Ni2AlGe (P4/mmm); r²SCAN+rVV10 (remark: doubtful: the cell and its end members may not have kept one structure); alloy formation enthalpy from the Pm-3m parent compounds NiAl and NiGe -27.27 meV atom⁻¹